Simulation summary

| compound | method | longest W-N bond length in the adsorbate [angstrom] | longest C-N bond length in the adsorbate [angstrom] |
|---|---|---|---|
| W(CH3C(CH2)(CH3)N)((CH3)3CN)(N(CH3)2)2 adsorbed on W(110) | rev-vdW-DF2 | 2.44 | 1.48 |